1. Co2MnO6 [C2/m]: r2SCAN+U+rVV10 other spins edge below the valence band top 0.09 eV, other spins edge above the conduction band bottom 0.13 eV
2. CoFeCr4S8 [F-43m]: r2SCAN other spins edge below the valence band top 0.43 eV, other spins edge above the conduction band bottom 0.36 eV
3. Na3NiF6 [P21/c]: r2SCAN+U other spins edge below the valence band top 0.88 eV, other spins edge above the conduction band bottom 1.49 eV